DFT results

O2 on Te's site in free-standing monolayer 2H-MoTe2 / r2SCAN+rVV10 (remark: such values missed their lab check) / transition level ε(+/0) measured from the VBM: -0.21 eV / donor ionization energy (+/0): 1.38 eV / vacuum-referenced (+1/0) charge transition level: -5.29 eV / acceptor ionization energy (0/-): 1.24 eV / transition level ε(0/-) measured down from the CBM: -0.07 eV / vacuum-referenced (0/-1) charge transition level: -3.83 eV
monoclinic ScAl7N8 (space group No. 8), Si(N) center, an ordered alloy, on the 2a site with 4 Al neighbours at a mean 1.94 Å / r2SCAN with HSE06 band edges (remark: an unsure finite-size correction; the host's gap may be too narrow; this method missed its lab check) / transition level ε(5+/+) measured from the VBM: 1.76 eV / transition level ε(5+/+) measured down from the CBM: 3.59 eV
CN on Se's site in free-standing monolayer 2H-WSe2 / rev-vdW-DF2 (remark: such values missed their lab check) / transition level ε(+/0) measured from the VBM: 0.57 eV / donor ionization energy (+/0): 1.02 eV / vacuum-referenced (+1/0) charge transition level: -4.74 eV / acceptor ionization energy (0/-): 1.52 eV / transition level ε(0/-) measured down from the CBM: 0.08 eV / vacuum-referenced (0/-1) charge transition level: -3.79 eV
β-Ga2O3, Mn(Ga) center, in its lowest form at each charge / DD-r2SCAN (remark: not checked against measurements) / transition level ε(+/0) measured from the VBM: 2.62 eV / pressure coefficient of ε(+1/0) − EV: 26 meV/GPa / pressure coefficient of the (+1/0) transition level relative to the conduction band, as depth below the CBM: 19 meV/GPa